First-principles data

- bare CoSi2(111), ending in a Si-Co-Si trilayer, ordered monolayer of the carboxylic acid C5H10O2 (R-COOH → RCOO* + ½ H2, R = butyl), 4.1 molecules per nm², 2 per cell: rev-vdW-DF2 (remark: this kind of calculation missed its lab check; such tilts were far too large) mean tilt of the tails from the surface normal 45.5 degrees